Within HISS, FeLa2LiO6 (R-3, #148) (+1.5% uniaxial strain along [0001]) (remark: not the ground state) is found to have an electron effective mass m* of 1.46 m_0.